[DFT-r2SCAN] Sc₅SiSe₄ [I4/m, #87]: elongation of the equilibrium shape = 1, flatness of the equilibrium shape = 1.01, share of the equilibrium shape on its main form of face = 50 %, mean surface energy of the equilibrium shape = 0.63 J/m², formation energy of a 5 nm particle = -1.551 eV per atom, sphericity of the equilibrium shape = 0.84
[HSE06 with spin-orbit coupling where it matters, at 300 K] chalcopyrite AgGaTe₂: density-of-states mass of the holes in HSE06 = 0.36 mₑ
[the study of adsorption in BEEF-vdW (on RPBE's structures)] NiTe [R-3m], (0001) surface: spread of the adsorption energy of O over BEEF-vdW's ensemble = 0.11 eV, spread of the adsorption energy of OOH over BEEF-vdW's ensemble = 0.35 eV, spread of the adsorption energy of O less that of OOH over BEEF-vdW's ensemble = 0.28 eV
[r2SCAN+rVV10] Zn2InPN4 [Pmn21]: energy of formation = -0.51 eV per atom
[DFT-HSE06] Mg₂NbN₃ [C2/c, #15]: calculated least direct gap = 3.02 eV
[DFT-r2SCAN] Ba3FeNb2O9 [P-3m1]: density = 6.44 g/cm³, energy above competing phases = -6 meV/atom, cohesive energy = 6.27 eV/atom
[DFT-r2SCAN] AcCuIn₄ [Cmcm, #63]: net moment = 0.00 μB per atom
[DFT-r2SCAN] LuRhSn [P6̄2m, #189]: shear modulus = 50 GPa, Young's modulus = 131 GPa